FeY$_{8}$Sb$_{3}$Te$_{3}$Se in R$\bar{3}$m, #166 was studied in DFT (r2SCAN), where its theoretical density equals 5.785 g/cm^3, its ⟨d$_{NN}$⟩ equals 2.945 Å, its a equals 8.584 Å, its cell length c equals 21.51 Å, its average distance between Te and its 6 nearest neighbours equals 3.104 Å and its average distance between Se and its 6 nearest neighbours equals 3.340 Å. Within SOGGA11, a Re$_{\mathrm{Ta}}$ center in L21 AlCo$_{2}$Ta (1 of 8 replaced) is found to have a DOS within ~0.4 eV of E$_{F}$ of 0.742 states/eV per atom, a spin polarisation in the vicinity of the Fermi level of -17.37 %, a total spin magnetic moment of the cell of 15.03 μ_B and a maximum atom-resolved spin moment of 0.972 μ_B. A (100) slab of intermetallic TaRh$_{2}$Al in I4/mmm, #139 (slab thickness = 6.1 Å) was studied in hybrid DFT (HSE06), where its DOS within ~0.2 eV of E$_{F}$ equals 0.508 states/eV per atom. ordered Cd$_{0.25}$Hg$_{0.75}$S$_{0.5}$Te$_{0.5}$ in Amm2, #38 was studied in PET-MAD-S 1.6 (machine-learned potential), where its shear modulus (VRH average) equals 12.55 GPa, its E$_{VRH}$ equals 34.50 GPa, its Poisson's ratio (Hill) equals 0.375, its longitudinal sound speed in the polycrystalline material equals 2.983 km s⁻¹, its transverse sound velocity v$_{t}$ of the polycrystalline aggregate equals 1.335 km s⁻¹ and its elastic Debye temperature θ$_{D}$ equals 143.6 K. AgBC$_{4}$N$_{4}$ (silver tetracyanoborate) in P$\bar{4}$3m, #215 was studied in MVS, where its m$_{e}$* equals 2.49 m₀. Within DFT-PBEsol, an Au$_{\mathrm{i}}^{×}$ center in barium gold tin arsenide Ba$_{2}$Au$_{3}$Sn$_{4}$As in P$\bar{4}$m2, #115 (calculated in a cell of 30 atoms) is found to have a DOS within ~0.4 eV of E$_{F}$ of 0.349 states/eV per atom. Within DFT (r2SCAN), intermetallic LuCuIn in P$\bar{6}$2m, #189 is found to have an a of 7.304 Å, a cell length c of 3.867 Å, a theoretical density of 9.852 g/cm^3, a ⟨d$_{NN}$⟩ of 2.788 Å and a minimum atomic pair distance r$_{min}$ of 2.691 Å. Within SOGGA, a (100) slab of intermetallic Ti$_{2}$Ni$_{2}$Ga in P4/mbm, #127 (slab thickness = 10.0 Å) is found to have a DOS within ~0.2 eV of E$_{F}$ of 1.066 states/eV per atom. Within DFT (LDA), a sheet of V2CdBr6 in C2/m (1 layer) (remark: not the ground state) is found to have a ΔH$_{f}$ of -1.08 eV/atom. The (001) surface of Ba8AuIn2 in C2/m (7.6 Å film) was studied in DFT (r2SCAN), where its DOS within ~0.2 eV of E$_{F}$ equals 1.117 states/eV per atom. Within DFT (LDA), a neutral P vacancy (site 4 of 8) in InGa6AlP8 in P1 (32-atom cell) is found to have a calculated energy separation between the highest filled and lowest empty states of 0.000 eV. Within SG4, a (0001) slab of intermetallic Au$_{2}$Sn$_{3}$ in P6$_{3}$/mmc, #194 (slab thickness = 19.7 Å) (remark: doubtful) is found to have a DOS within ~0.2 eV of E$_{F}$ of 0.437 states/eV per atom. A Ge$_{\mathrm{O}}$ center (6-fold site) in T′-phase lanthanum copper oxide (1 of 20 replaced) was studied in DFT (r2SCAN), where its cell length c equals 12.46 Å, its ⟨d⟩ from the doped site to its 2 NNs equals 1.852 Å and its relative change in volume per atom equals 6.299 %. Within DFT (r2SCAN), a Va$_{\mathrm{Sn}}^{×}$ center in intermetallic TiV$_{5}$Sn$_{2}$ in P$\bar{4}$m2, #115 (calculated in a cell of 32 atoms) is found to have an average nearest-neighbor outward relaxation at the defect site of -0.169 Å and a greatest distance moved by any host atom of 0.952 Å. intermetallic CuCdBi in F$\bar{4}$3m, #216 was studied in MACE-MPA-0 (machine-learned potential), where its longitudinal sound speed in the polycrystalline material equals 2.921 km s⁻¹, its transverse sound velocity v$_{t}$ of the polycrystalline aggregate equals 1.381 km s⁻¹ and its elastic Debye temperature θ$_{D}$ equals 161.9 K. A neutral Se-on-Pb antisite (site 2 of 2) in Pb3SSe2 in C2/c (36-atom cell) was studied in SOGGA, where its calculated largest gap near E$_{F}$ equals 0.236 eV and its calculated energy separation between the highest filled and lowest empty states equals 0.236 eV. Within TM, the Mo_U defect in lithium calcium uranium fluoride LiCaUF8 in I-4 (1 of 4 replaced) is found to have a total spin magnetic moment of the cell of 4 μ_B and a maximum atom-resolved spin moment of 1.009 μ_B. A (10$\bar{1}$0) slab of intermetallic ZrAuIn in P$\bar{6}$2m, #189 (slab thickness = 12.4 Å) was studied in DFT (r2SCAN), where its γ$_{surf}$ equals 1.55 J m⁻². Within N12, a two-dimensional crystal of SnAsSe$_{3}$ in R3m, #160 (1-layer-thick film) is found to have a calculated electronic band gap of 0.00 eV. A V$_{\mathrm{Mg}}^{×}$ center (8-fold site) in intermetallic Mg$_{3}$ZrPd$_{4}$ in P4/mmm, #123 (calculated in a cell of 32 atoms) was studied in DFT (r2SCAN), where its DOS within ~0.4 eV of E$_{F}$ equals 0.483 states/eV per atom. A (010) slab of palladium telluride Pd$_{5}$Te in C2/m, #12 (slab thickness = 11.9 Å) was studied in HSEsol, where its DOS within ~0.2 eV of E$_{F}$ equals 0.432 states/eV per atom. A neutral P vacancy in GaBNP in Pmc21 (32-atom cell) was studied in r²SCAN+D3(BJ), where its calculated largest gap near E$_{F}$ equals 0.936 eV and its calculated energy separation between the highest filled and lowest empty states equals 0.000 eV. Within r²SCAN+rVV10, a Ta$_{\mathrm{i}}^{×}$ center in tantalum ruthenium selenide Ta$_{3}$RuSe$_{8}$ in Cm, #8 (calculated in a cell of 24 atoms) is found to have a greatest distance moved by any host atom of 0.484 Å. Within optB88-vdW, intermetallic La$_{2}$Rh$_{4}$GaSn$_{3}$ in P$\bar{4}$m2, #115 is found to have a DOS within ~0.4 eV of E$_{F}$ of 0.724 states/eV per atom. A V$_{\mathrm{Ag}}^{×}$ center (next to 2 Ag, 6 Ca and 1 Sr) in ordered Sr$_{0.5}$Ca$_{0.5}$Ag in Pmma, #51 (calculated in a cell of 32 atoms) was studied in DFT (r2SCAN), where its DOS within ~0.4 eV of E$_{F}$ equals 0.567 states/eV per atom. Within DFT (r2SCAN), the sodium lithium manganese bromide NaLiMnBr$_{4}$ in I$\bar{4}$, #82 is found to have a ΔH$_{f}$ of -1.60 eV/atom. Within hybrid DFT (HSE06), a K$_{\mathrm{La}}$ center in intermetallic La$_{2}$FeIn$_{8}$ in P4/mmm, #123 (1 of 8 replaced) (remark: not the ground state) is found to have a DOS within ~0.4 eV of E$_{F}$ of 0.390 states/eV per atom, a spin polarisation in the vicinity of the Fermi level of -1.83 % and a maximum atom-resolved spin moment of 3.107 μ_B. Within SevenNet-0 (machine-learned potential), ordered Mg$_{0.4}$Cd$_{0.6}$Se$_{0.2}$S$_{0.2}$Te$_{0.6}$ in C222$_{1}$, #20 is found to have an atomic volume of 32.0 Å^3/atom. intermetallic La$_{2}$Pt$_{4}$AgGa$_{3}$ in P$\bar{4}$m2, #115 was studied in PET-OMat-S (machine-learned potential), where its atomic volume equals 20.1 Å^3/atom. Within PBEsol+DMFT, a Cl$_{\mathrm{V}}$ center (site 3 of 3) in V$_{5}$S$_{8}$ (pentavanadium octasulfide) in C2/m, #12 (1 of 10 replaced) is found to have a max. long-lived d moment (PM state) of 1.888 μ_B and a largest instantaneous d-electron local moment of 2.385 μ_B. Within hybrid DFT (HSE06), the beryllium zinc sulfide BeZnS$_{2}$ in Pmc2$_{1}$, #26 is found to have an a of 3.604 Å, a unit cell dimension b of 6.318 Å, a cell length c of 5.962 Å, a theoretical density of 3.389 g/cm^3, a ⟨d$_{NN}$⟩ of 2.167 Å and a minimum atomic pair distance r$_{min}$ of 2.100 Å. A Rh$_{\mathrm{Lu}}^{×}$ center (8-fold site) in intermetallic Lu$_{5}$Rh$_{3}$ in P6$_{3}$/mcm, #193 (calculated in a cell of 32 atoms) was studied in DFT-PBEsol, where its DOS within ~0.4 eV of E$_{F}$ equals 0.608 states/eV per atom.